Computed values

ωB97M-V//ωB97X-D3(BJ) gives the gas-phase dissociation AlCpH2⁺ → AlCpH + H⁺ (remark: not checked against measurements) a D(0 K) of 8.61 eV. ωB97M-V//ωB97X-D3(BJ) gives gas-phase fragmentation of the PCl2Br⁻ anion to PCl2⁻ and atomic bromine (remark: not checked against measurements) a D(0 K) of 2.39 eV. ωB97M-V//ωB97X-D3(BJ) predicts that the gas-phase dissociation SiCpMe⁻ (rearranged) → SiCp + CH3⁻ (remark: not checked against measurements) has a D(0 K) of 3.15 eV. ωB97M-V//ωB97X-D3(BJ) predicts that the GaH2⁻ + NH2 dissociation channel of gas-phase GaH2(NH2)⁻ (remark: not checked against measurements; the ion is at best metastable) has a D(0 K) of 2.60 eV.